formula	case	theory	remark	O 1s BE shift (initial state only) vs. mean O BE of the defect-free film [eV]	initial-state chemical shift of the O 1s XPS binding energy from the same atom's defect-free value [eV]
amorphous indium gallium zinc oxide with an atomic ratio of In:Ga:Zn = 2:1:1	O atom (bonded to 1 In, 1 Ga and 1 Zn; 3.36 Å from the defect) at interstitial H (charge -1; as H on metal; nearest metals In at 1.8 Å, In at 1.9 Å, Zn at 2.7 Å, Zn at 3.0 Å and In at 3.2 Å)	r2SCAN	not checked against measurements; a learned potential made the glass; usually not the lowest form at this charge; without the cell's charged background, about 0.2 eV higher per unit of positive charge; with the core hole its sign may differ	-0.39	-0.32